crystal; space group; theory; states at the Fermi level [per eV per atom]
Mg2Pd3Au4; C2/m; r2SCAN; 0.30